compound  symmetry  method  E(VB) − E(VB−1) [eV]
In₂Te₂Se  I4₁md  r2SCAN+rVV10  0.00